La2ZnPtO6 [C2/m]
functional: PBEsol
formation energy from the elements: -2.31 eV/atom

BSeS [P-1]
functional: vdW-DF2
cell volume per atom: 25.2 Å³ per atom

B4P3As [P3m1], [11-20]–[1-100] shear strain: +1.2%
functional: GW (G₀W₀@r²SCAN)
theoretical Eg^dir: 3.323 eV

Co7Pd2 [P-31m]
functional: r2SCAN
magnetization M: 1.53 μB/atom

Ga5AlN3As3 [P3m1], biaxially strained by +1.2% in the (0001) plane
functional: HSE06
near-Fermi-level density of states (DOS, window half-width ≈ 0.4 eV): 0.066 states/eV per atom

La2Ni3MnGa4 [P-4m2]
functional: PBEsol+SOC
near-Fermi-level density of states (DOS, window half-width ≈ 0.2 eV): 0.826 states/eV per atom
maximum spin magnetic moment on a single atom: 3.087 Bohr magnetons
largest magnitude of the atomic orbital moment μL: 0.018 Bohr magnetons

Rb2CsNbO4 [I-42m]
functional: PBEsol
mass density: 3.917 g/cc
mean nearest-neighbour (NN) spacing: 2.217 angstrom
a-axis lattice constant: 6.161 angstrom
lattice parameter c: 10.29 angstrom
average Cs-site bond length (4 nearest neighbors): 3.020 angstrom

Zr2Ag2In3Sn [Fmmm]
functional: HISS
cell volume per atom: 20.7 Å³ per atom

Sc4GeTe3 [Cmmm], Cmmm order
functional: r2SCAN
theoretical energy band gap: 0.00 eV

C12H28NiP2Se4 [P2_1/c], pressurized to 3 GPa
functional: r²SCAN+rVV10
maximum distance from P to its first-shell neighbors: 1.824 angstrom
(V − V0)/V0: -14.83 %

TaMnPd6 [P4/mmm]
functional: HSE06
formation energy from the elements: -0.65 eV/atom

ordered Sc2Si0.5Ge0.5Se [P2/m]
functional: MACE-MPA-0 (machine-learned potential)
bulk elastic modulus: 68 GPa

C18H10Cl2N2O4 [P2_1/c], pressurized to 6 GPa
functional: r²SCAN+D3(BJ)
remark: doubtful
a-axis lattice constant: 11.86 angstrom
b lattice parameter: 3.284 angstrom
lattice parameter c: 16.99 angstrom
mean nearest-neighbour (NN) spacing: 1.197 angstrom

ordered CdBe2Se1.5Te1.5 [P3m1], biaxially strained by +0.8% in the (0001) plane
functional: GAM
cell volume per atom: 25.5 Å³ per atom

HfZr2Ni4Ge2Si2 [Immm]
functional: PET-OMat-S (machine-learned potential)
formation energy from the elements: -0.79 eV/atom

C6H6BrNO [P2_1]
functional: HSE06+D3(BJ)
theoretical Eg^dir: 4.861 eV

C4H6N6O3 [C2/c], pressurized to 3 GPa
functional: TASK
theoretical Eg^dir: 2.758 eV

Mo3Fe [Pm-3n]
functional: PBEsol+DMFT
maximum long-time d-shell magnetic moment in the paramagnetic phase: 1.480 Bohr magnetons
largest instantaneous d-shell magnetic moment: 2.247 Bohr magnetons
m*/m_band: 2.309

RuPtAl2 [Cmcm]
functional: r2SCAN
cell volume per atom: 13.6 Å³ per atom

MnFeCd [Pnma]
functional: r2SCAN
bulk elastic modulus: 96 GPa

HfNiGe [Pnma]
functional: PBEsol
remark: doubtful: the average over energy may be far from the value at the Fermi level itself, and can even change the other way
near-Fermi-level density of states (DOS, window half-width ≈ 0.4 eV): 0.397 states/eV per atom

VTaSiC3 [P3m1]
functional: PBEsol+DMFT
maximum long-time d-shell magnetic moment in the paramagnetic phase: 0.172 Bohr magnetons
largest instantaneous d-shell magnetic moment: 1.702 Bohr magnetons
m*/m_band: 1.112

La2Sc3LuO9 [P3m1], same cell size and shape as La2Y3LuO9
functional: HSE06
mean nearest-neighbour (NN) spacing: 2.250 angstrom
mean distance between the Sc site and its first-shell neighbors: 2.315 angstrom

NaAg3HfTe4 [P-43m], [001] axis strained by +2.4%, remaining dimensions unchanged
functional: r2SCAN
hole conductivity effective mass (directional harmonic mean): 0.530 m0
E_strain: 2.332 meV/atom
tension-positive uniaxial stress: 0.959 GPa